clean monoclinic HfO2(-111) surface, Cl atom (bonded to 2 Hf of the surface) of the adsorbed product of the step SiCl4 → SiCl3* + Cl*, coverage 0.76 × 10¹⁴ cm⁻² by r²SCAN ΔSCF on r²SCAN+rVV10 geometries (remark: not checked against measurements; the product may have lower forms) => Cl 2p3/2 BE shift (reference: Cl attached to Si in SiCl4 vapor) -3.30 eV, initial-state term of ΔE_B(Cl 2p3/2) relative to Cl attached to Si in SiCl4 gas -1.61 eV, core-hole screening part of the Cl 2p3/2 CLS relative to Cl bonded to Si in an isolated SiCl4 molecule -1.69 eV
clean Ti(0001) surface, Cl atom (in Cl4W; bonded to W, and to 2 Ti of the surface; one of 4 alike) of the adsorbed product of the step WCl5 → WCl4* + Cl*, coverage 0.84 × 10¹⁴ cm⁻² by PBEsol ΔSCF on r²SCAN+rVV10 geometries (remark: not checked against measurements; the product may have lower forms) => Cl 2p3/2 BE shift (after adding the work function of the surface without adsorbates, reference: Cl attached to H in HCl vapor) -3.13 eV
InP(110) (clean surface), Cl atom (bonded to In of the surface) of reacted SiHCl3 (split into Cl2HSi (on P) and Cl (on In)), coverage 0.68 × 10¹⁴ cm⁻² by r²SCAN ΔSCF on r²SCAN+rVV10 geometries (remark: not checked against measurements; other products may be lower) => Cl 2p3/2 BE shift (reference: Cl attached to Si in SiHCl3 vapor) -3.99 eV, initial-state term of ΔE_B(Cl 2p3/2) relative to Cl attached to Si in SiHCl3 gas -1.82 eV, core-hole screening part of the Cl 2p3/2 CLS relative to Cl bonded to Si in an isolated SiHCl3 molecule -2.17 eV
adsorbate-free Ge(100) with buckled Ge-Ge dimers in a p(2×2) arrangement, Cl atom (in Cl5Si2; bonded to Si; Cl-Si 2.08 Å) of reacted Si2Cl6 (split into Cl5Si2 (on Ge) and Cl (on Ge)), coverage 0.78 × 10¹⁴ cm⁻² by PBEsol ΔSCF on r²SCAN+rVV10 geometries (remark: not checked against measurements; other products may be lower) => Cl 2p3/2 BE shift (reference: Cl attached to Si in Si2Cl6 vapor) -1.63 eV
Al2O3(0001) (α phase, clean surface), Cl atom (in Cl2OW; bonded to W, and to Al of the surface) of reacted WOCl4 (split into Cl2OW (on Al and O) and 2 × Cl (on Al)), coverage 0.73 × 10¹⁴ cm⁻² by PBEsol ΔSCF on r²SCAN+rVV10 geometries (remark: not checked against measurements; other products may be lower) => Cl 2p3/2 BE shift (reference: Cl attached to W in WOCl4 vapor) -1.02 eV
bare In0.5Ga0.5As(110), Cl atom (bonded to Cl, and to Ga of the surface) of intact adsorbed Cl2, coverage 0.69 per nm² by HSE06 ΔSCF on r²SCAN+rVV10 geometries (remark: not checked against measurements; the alloy is an ordered stand-in; at best metastable, as a reacted form is lower; less sure, as electrons probably drifted into a level that the hole pulls down) => chemical shift ΔE_b of the chlorine 2p3/2 binding energy relative to chlorine bonded to chlorine in Cl2 vapour -3.99 eV
Si0.5Ge0.5(100)-p(2×2) (clean, asymmetric-dimer model), Cl atom (bonded to Si of the surface) of reacted Si2Cl6 (split into Cl5Si2 (on Ge) and Cl (on Si)), coverage 0.82 × 10¹⁴ cm⁻² by HSE06 ΔSCF on r²SCAN+rVV10 geometries (remark: not checked against measurements; one random arrangement of the alloy; other products may be lower) => Cl 2p3/2 BE shift (reference: Cl attached to Si in Si2Cl6 vapor) -2.61 eV
clean C54 TiSi2(001) surface, Cl atom (bonded to Ti of the surface; one of 2 alike) of reacted SiCl2 (split into Si (on Si and Ti) and 2 × Cl (on Ti)), coverage 0.64 × 10¹⁴ cm⁻² by PBEsol ΔSCF on r²SCAN+rVV10 geometries (remark: not checked against measurements; the thin slab distorts; the surface is metastable, as it has a lower form; other products may be lower) => Cl 2p3/2 BE shift (after adding the work function of the surface without adsorbates, reference: Cl attached to Si in SiCl2 vapor) -4.26 eV
clean monoclinic ZrO2(-111) surface, Cl atom (bonded to Ta; Cl-Ta 2.32 Å) of intact adsorbed TaCl5, coverage 0.75 × 10¹⁴ cm⁻² by PBEsol ΔSCF on r²SCAN+rVV10 geometries (remark: not checked against measurements) => E_B(Cl 2p3/2) minus mean E_B of the 5 Cl bonded to Ta in gaseous TaCl5 -2.31 eV
bare TiN(100), Cl atom (bonded to Ti of the surface) of the adsorbed product of the step SiCl3* → SiCl2* + Cl* (earlier: Si2Cl6 dissociates at its bond to SiCl3; SiCl3 = trichlorosilyl), coverage 0.86 per nm² by PBEsol ΔSCF on r²SCAN+rVV10 geometries (remark: not checked against measurements; the program warned about the relaxation's electronic state; the product may have lower forms) => Cl 2p3/2 BE shift (after adding the work function of the surface without adsorbates, reference: Cl attached to Si in Si2Cl6 vapor) -5.66 eV
clean Co(0001) surface, Cl atom (bonded to Ta, and to 2 Co of the surface; one of 2 alike) of intact adsorbed TaCl5, coverage 1.19 × 10¹⁴ cm⁻² by RPBE ΔSCF on r²SCAN+rVV10 geometries (remark: not checked against measurements) => ΔE_B(Cl 2p3/2) + Φ(adsorbate-free surface), relative to the average over 5 Cl bonded to Ta in gaseous TaCl5 -2.17 eV
Ir(111), with a quarter layer of O in fcc hollows (2×2), Cl atom (in Cl4Ta; bonded to Ta, and to Ir of the surface; Cl-Ta 2.79 Å, Cl-surface Ir 2.37 Å) of reacted TaCl5 (split into Cl4Ta (on Ir and O) and Cl (on Ir)), coverage 0.98 per nm² by PBEsol ΔSCF on r²SCAN+rVV10 geometries (remark: not checked against measurements; other products may be lower) => ΔE_B(Cl 2p3/2) + Φ(adsorbate-free surface), relative to the average over 5 Cl bonded to Ta in gaseous TaCl5 -2.50 eV
hydroxylated (001) face of anatase-phase TiO2 bearing 4.7 terminal OH groups per square nanometer, Cl atom (bonded to 2 F, and to O of the surface) of intact adsorbed ClF3, coverage 0.78 × 10¹⁴ cm⁻² by HSE06 ΔSCF on r²SCAN+rVV10 geometries (remark: not checked against measurements; the real surface's full reconstruction is left out; partly dissociated, with a bond stretched by over 18%; less sure, as electrons probably drifted into a level that the hole pulls down; functionals disagree widely) => XPS chemical shift of Cl 2p3/2 vs. Cl bonded to 3 F in ClF3(g) -3.39 eV
clean Al(111) surface, Cl atom (bonded to Si; one of 4 alike) of intact adsorbed Si2Cl6, coverage 0.91 × 10¹⁴ cm⁻² by r²SCAN ΔSCF on r²SCAN+rVV10 geometries (remark: not checked against measurements; partly dissociated, with a bond stretched by over 18%; at best metastable, as a reacted form is lower; a charge-transfer final state, so the main line may lie higher) => Cl 2p3/2 BE shift (after adding the work function of the surface without adsorbates, reference: Cl attached to Si in Si2Cl6 vapor) -2.42 eV, Cl 2p3/2 BE shift due to final-state effects, referenced to Cl bound to Si in Si2Cl6 vapor (WF of the adsorbate-free surface added to the BE) -1.59 eV
β-Si3N4(0001) with 6.0 NH2 and 6.0 NH per nm², Cl atom (in Cl2OV; bonded to V; one of 2 alike) of the adsorbed product of the step N-H* + VOCl3 → N-VOCl2* + HCl, coverage 0.67 per nm² by r²SCAN ΔSCF on r²SCAN+rVV10 geometries (remark: not checked against measurements; the product may have lower forms; less sure, as electrons probably drifted into a level that the hole pulls down) => Cl 2p3/2 BE shift (reference: Cl attached to V in VOCl3 vapor) -2.97 eV, core-hole screening part of the Cl 2p3/2 CLS relative to Cl bonded to V in an isolated VOCl3 molecule -1.07 eV
bare Rh(111), Cl atom (bonded to Mo, and to Rh of the surface; one of 2 alike) of intact adsorbed MoCl5, coverage 1.01 per nm² by r²SCAN ΔSCF on r²SCAN+rVV10 geometries (remark: not checked against measurements; includes a rearrangement of the slab) => Cl 2p3/2 BE shift (after adding the work function of the surface without adsorbates, reference: Cl attached to H in HCl vapor) -3.86 eV, Cl 2p3/2 BE shift, initial-state part (adsorbate-free surface WF added, reference: Cl bonded to H in gas-phase HCl) 0.57 eV, Cl 2p3/2 BE shift due to final-state effects, referenced to Cl bound to H in HCl vapor (WF of the adsorbate-free surface added to the BE) -4.43 eV
La2O3(0001) (hexagonal, hydroxylated, 10.0 OH/nm²), Cl atom (in Cl5Si2; bonded to Si; accepting an H bond from O; one of 4 alike) of the adsorbed product of the step O-H* + Si2Cl6 → O-Si(SiCl3)Cl2* + HCl (SiCl3 = trichlorosilyl), coverage 0.83 × 10¹⁴ cm⁻² by HSE06 ΔSCF on r²SCAN+rVV10 geometries (remark: not checked against measurements; one of several forms of this termination; the surface is metastable, as it has a lower form; the product may have lower forms; a little less sure, as it converged slowly) => Cl 2p3/2 BE shift (reference: Cl attached to Si in Si2Cl6 vapor) -3.36 eV
OH-terminated amorphous Ta2O5 (4.7 OH nm⁻²), Cl atom (in Cl3Ti; bonded to Ti; accepting an H bond from O; one of 3 alike) of the adsorbed product of the step O-H* + TiCl4 → O-TiCl3* + HCl, coverage 0.79 × 10¹⁴ cm⁻² by r²SCAN ΔSCF on r²SCAN+rVV10 geometries (remark: not checked against measurements; one small patch, and a learned potential made the glass; the surface is metastable, as it has a lower form; the product may have lower forms) => Cl 2p3/2 BE shift (reference: Cl attached to Ti in TiCl4 vapor) -2.87 eV, initial-state term of ΔE_B(Cl 2p3/2) relative to Cl attached to Ti in TiCl4 gas -1.67 eV, core-hole screening part of the Cl 2p3/2 CLS relative to Cl bonded to Ti in an isolated TiCl4 molecule -1.20 eV
clean Ag(111) surface, Cl atom (bonded to 3 Ag of the surface) of the adsorbed product of the step MoCl5 → MoCl4* + Cl*, coverage 0.87 × 10¹⁴ cm⁻² by PBEsol ΔSCF on r²SCAN+rVV10 geometries (remark: not checked against measurements; may be in another magnetic state; the product may have lower forms) => Cl 2p3/2 BE shift (after adding the work function of the surface without adsorbates, reference: Cl attached to H in HCl vapor) -5.87 eV
bare Cu(100), Cl atom (bonded to B, and to Cu of the surface; one of 2 alike) of intact adsorbed BCl3, coverage 0.99 per nm² by RPBE ΔSCF on r²SCAN+rVV10 geometries (remark: not checked against measurements) => Cl 2p3/2 BE shift (after adding the work function of the surface without adsorbates, reference: Cl attached to B in BCl3 vapor) -3.17 eV
hydroxylated α-cristobalite SiO2(101) (single silanols, 4.9 OH/nm²), Cl atom (in C6H18ClInSbSi2; bonded to In; accepting an H bond from O) of the adsorbed product of the step O-InCl2* + Sb(SiMe3)3 → O-InCl(Sb(SiMe3)2)* + SiMe3Cl (earlier: InCl3 monomer binds at O-H and loses Cl as HCl), coverage 0.61 × 10¹⁴ cm⁻² by r²SCAN ΔSCF on r²SCAN+rVV10 geometries (remark: not checked against measurements; the product may have lower forms; less sure, as electrons probably drifted into a level that the hole pulls down) => Cl 2p3/2 BE shift (reference: Cl attached to In in InCl3 vapor) -1.53 eV, core-hole screening part of the Cl 2p3/2 CLS relative to Cl bonded to In in an isolated InCl3 molecule -0.91 eV
bare θ-TaN(0001), ending in Ta, Cl atom (bonded to 3 Ta of the surface; one of 2 alike) of reacted HfCl4 (split into Cl2Hf (on Ta) and 2 × Cl (on Ta)), coverage 1.12 per nm² by PBEsol ΔSCF on r²SCAN+rVV10 geometries (remark: not checked against measurements; the surface is metastable, as it has a lower form; other products may be lower) => Cl 2p3/2 BE shift (after adding the work function of the surface without adsorbates, reference: Cl attached to Hf in HfCl4 vapor) -0.64 eV
bare GaN(10-10), Cl atom (bonded to Si, and to Ga of the surface) of intact adsorbed SiMe3Cl, coverage 1.01 per nm² by r²SCAN ΔSCF on r²SCAN+rVV10 geometries (remark: not checked against measurements; at best metastable, as a reacted form is lower) => Cl 2p3/2 binding energy shift relative to Cl bonded to Si in gas-phase trimethylchlorosilane 0.09 eV, initial-state part of the Cl 2p3/2 shift (relative to Cl bonded to Si in gaseous SiMe3Cl) 1.80 eV, final-state (screening) part of the Cl 2p3/2 shift (relative to Cl bonded to Si in gaseous SiMe3Cl) -1.71 eV
fluorinated wurtzite ZnO(10-10) (F coverage 11.9 nm⁻²), Cl atom (in Cl2HSi; bonded to Si; Cl-Si 2.07 Å) of reacted SiHCl3 (split into Cl2HSi (on O) and Cl (on Zn)), coverage 0.75 × 10¹⁴ cm⁻² by r²SCAN ΔSCF on r²SCAN+rVV10 geometries (remark: not checked against measurements; the surface is metastable, as it has a lower form; other products may be lower) => Cl 2p3/2 BE shift (reference: Cl attached to Si in SiHCl3 vapor) 0.38 eV, initial-state term of ΔE_B(Cl 2p3/2) relative to Cl attached to Si in SiHCl3 gas 1.66 eV, core-hole screening part of the Cl 2p3/2 CLS relative to Cl bonded to Si in an isolated SiHCl3 molecule -1.28 eV
bare Cu2O(111), Cl atom (in CH3AlCl; bonded to Al, and to Cu of the surface) of reacted AlMe2Cl (split into CH3AlCl (on Cu and O) and CH3O (with O from the slab, with no bond to the surface)), coverage 0.81 per nm² by HSE06 ΔSCF on r²SCAN+rVV10 geometries (remark: not checked against measurements; another termination may be more stable; the surface is metastable, as it has a lower form; other products may be lower) => ΔBE Cl 2p3/2 vs. gaseous AlMe2Cl reference (Cl bonded to Al) -0.41 eV
NH2-, OH- and NH-terminated amorphous Si2N2O (1.7, 3.4 and 3.4 per nm², respectively), Cl atom (bonded to Zr; one of 4 alike) of intact adsorbed ZrCl4, coverage 0.85 × 10¹⁴ cm⁻² by PBEsol ΔSCF on r²SCAN+rVV10 geometries (remark: not checked against measurements; one small patch, and a learned potential made the glass; the surface is metastable, as it has a lower form) => Cl 2p3/2 BE shift (reference: Cl attached to Zr in ZrCl4 vapor) -2.37 eV
bare a-InGaZnO4, Cl atom (bonded to Ta; Cl-Ta 2.32 Å) of intact adsorbed TaCl5, coverage 0.86 × 10¹⁴ cm⁻² by PBEsol ΔSCF on r²SCAN+rVV10 geometries (remark: not checked against measurements; one small patch, and a learned potential made the glass; partly dissociated, with a bond stretched by over 18%; a bond of the surface opens) => E_B(Cl 2p3/2) minus mean E_B of the 5 Cl bonded to Ta in gaseous TaCl5 -1.48 eV
clean β-Ga2O3(010) surface, Cl atom (in Cl2Si; bonded to Si; one of 2 alike) of reacted SiCl4 (split into Cl2Si (on O) and 2 × Cl (on Ga)), coverage 0.73 × 10¹⁴ cm⁻² by r²SCAN ΔSCF on r²SCAN+rVV10 geometries (remark: not checked against measurements; the surface is metastable, as it has a lower form; other products may be lower) => Cl 2p3/2 BE shift (reference: Cl attached to Si in SiCl4 vapor) -1.11 eV, initial-state term of ΔE_B(Cl 2p3/2) relative to Cl attached to Si in SiCl4 gas -0.06 eV, core-hole screening part of the Cl 2p3/2 CLS relative to Cl bonded to Si in an isolated SiCl4 molecule -1.05 eV
pristine (010) facet of Pnma NiSi (smallest lattice constant b), Cl atom (in Cl4W; bonded to W, and to Ni of the surface; Cl-W 2.35 Å, Cl-surface Ni 2.43 Å) of reacted WCl5 (split into Cl4W (on Ni and Si) and Cl (on Si)), coverage 0.89 × 10¹⁴ cm⁻² by RPBE ΔSCF on r²SCAN+rVV10 geometries (remark: not checked against measurements; the thin slab distorts; the surface is metastable, as it has a lower form; other products may be lower) => Cl 2p3/2 BE shift (after adding the work function of the surface without adsorbates, reference: Cl attached to H in HCl vapor) -4.23 eV
AlN(0001), with three F for every four top Al atoms, Cl atom (bonded to Si, and to Al of the surface; Cl-Si 2.09 Å, Cl-surface Al 2.38 Å) of intact adsorbed SiCl4, coverage 1.00 per nm² by PBEsol ΔSCF on r²SCAN+rVV10 geometries (remark: not checked against measurements; the slab has an unscreened polarization field; at best metastable, as a reacted form is lower; a bond of the surface opens) => Cl 2p3/2 BE shift (reference: Cl attached to Si in SiCl4 vapor) 0.28 eV
Mo(110), with half a layer of O in threefold hollows (2×1), Cl atom (bonded to W; Cl-W 2.29 Å) of intact adsorbed WCl5, coverage 0.89 per nm² by RPBE ΔSCF on r²SCAN+rVV10 geometries (remark: not checked against measurements; partly dissociated, with a bond stretched by over 18%; at best metastable, as a reacted form is lower; may include a change of magnetic state) => Cl 2p3/2 BE shift (after adding the work function of the surface without adsorbates, reference: Cl attached to H in HCl vapor) -4.48 eV
clean Pt(111) surface, Cl atom (bonded to 3 Pt of the surface) of the adsorbed product of the step SiH2Cl2 → SiH2Cl* + Cl*, coverage 0.94 × 10¹⁴ cm⁻² by PBEsol ΔSCF on r²SCAN+rVV10 geometries (remark: not checked against measurements; the program warned about the relaxation's electronic state; the product may have lower forms) => Cl 2p3/2 BE shift (after adding the work function of the surface without adsorbates, reference: Cl attached to Si in SiH2Cl2 vapor) -2.06 eV